{"compound": "Li3Ba2US6", "space_group": "C2/m", "method": "r2SCAN+rVV10", "conduction-band effective mass [m_0]": 12.00}
{"compound": "CdOH", "space_group": "C2/m", "method": "r2SCAN+rVV10", "conduction-band effective mass [m_0]": 0.43}
{"compound": "Mn3Se4O12", "space_group": "P-1", "method": "r2SCAN+U+rVV10", "conduction-band effective mass [m_0]": 4.90}
{"compound": "orthorhombic gadolinium indate", "method": "r²SCAN", "conduction-band effective mass [m_0]": 0.41}